Calculated properties

According to DFT (PBEsol), Ag2Al2SSe3 (space group No. 5) has a bulk modulus B of 45 GPa.